Computed values

[r2SCAN+U] Cs2NpI4Cl2 (C2/m): avg. Bader charge (Cs) = 0.86 e, avg. Bader charge (Np) = 2.10 e, avg. Bader charge (I) = -0.62 e, avg. Bader charge (Cl) = -0.68 e
[DFT (r2SCAN)] InSn4 (Cmmm): avg. Bader charge (In) = 0.06 e, avg. Bader charge (Sn) = -0.02 e
[DFT (r2SCAN)] Ca2RhCu3 (R-3m): avg. Bader charge (Ca) = 1.28 e, avg. Bader charge (Rh) = -1.18 e, avg. Bader charge (Cu) = -0.46 e
[r2SCAN+rVV10] C12H11N3O2 (P-1): avg. Bader charge (C) = 0.26 e, avg. Bader charge (H) = 0.11 e, avg. Bader charge (O) = -1.02 e, avg. Bader charge (N) = -0.76 e
[DFT (r2SCAN)] SrCaPdAu (F-43m): avg. Bader charge (Sr) = 1.32 e, avg. Bader charge (Ca) = 1.37 e, avg. Bader charge (Pd) = -1.33 e, avg. Bader charge (Au) = -1.36 e
[DFT (r2SCAN)] Ca2ZnGe3 (P63/mmc): avg. Bader charge (Ca) = 1.40 e, avg. Bader charge (Zn) = -0.13 e, avg. Bader charge (Ge) = -0.89 e
[r2SCAN+rVV10] C16H20NiO10 (P-1): avg. Bader charge (Ni) = 1.37 e, avg. Bader charge (H) = 0.29 e, avg. Bader charge (C) = 0.33 e, avg. Bader charge (O) = -1.24 e
[DFT (r2SCAN)] Zr2WO4(PO4)2 (Pbcn): avg. Bader charge (Zr) = 2.82 e, avg. Bader charge (W) = 3.02 e, avg. Bader charge (P) = 3.92 e, avg. Bader charge (O) = -1.37 e
[DFT (r2SCAN)] Nb5Rh4Ir (P4/mmm): avg. Bader charge (Nb) = 1.07 e, avg. Bader charge (Rh) = -1.04 e, avg. Bader charge (Ir) = -1.22 e
[DFT (r2SCAN)] Cr5Ga (Cmmm): avg. Bader charge (Cr) = 0.11 e, avg. Bader charge (Ga) = -0.56 e
[DFT (r2SCAN)] Sc4CuZn2Ga (R-3m): avg. Bader charge (Sc) = 1.46 e, avg. Bader charge (Cu) = -1.60 e, avg. Bader charge (Zn) = -1.31 e, avg. Bader charge (Ga) = -1.61 e
[DFT (r2SCAN)] ScMnPd2 (Fm-3m): avg. Bader charge (Sc) = 1.65 e, avg. Bader charge (Mn) = 0.70 e, avg. Bader charge (Pd) = -1.17 e
[DFT (r2SCAN)] cubic double perovskite Ba2ZnWO6: avg. Bader charge (Ba) = 1.61 e, avg. Bader charge (Zn) = 1.40 e, avg. Bader charge (W) = 3.08 e, avg. Bader charge (O) = -1.28 e
[DFT (r2SCAN)] Ga8SbAs7 (F-43m): avg. Bader charge (Ga) = 0.71 e, avg. Bader charge (Sb) = -0.42 e, avg. Bader charge (As) = -0.75 e
[DFT (r2SCAN)] Nb2Ru3Zn2 (C2/m): avg. Bader charge (Nb) = 1.26 e, avg. Bader charge (Ru) = -0.86 e, avg. Bader charge (Zn) = 0.02 e
[r2SCAN+U+rVV10] Sr3Pb3Cu3O8Cl (Pm): avg. Bader charge (Sr) = 1.60 e, avg. Bader charge (Pb) = 1.20 e, avg. Bader charge (Cu) = 0.91 e, avg. Bader charge (O) = -1.29 e, avg. Bader charge (Cl) = -0.83 e